DFT results

formula	space group	functional	magnetic moment [μB per atom]
B2 RuAl	Pm-3m	RPBE	0.0
L12 Mn<sub>3</sub>Ir	-	DFT-PBEsol	0.3
RbOs<sub>2</sub>O<sub>6</sub> beta-pyrochlore	-	optB86b-vdW	0.0
MnBr<sub>2</sub>	No. 164	DFT-r2SCAN	1.7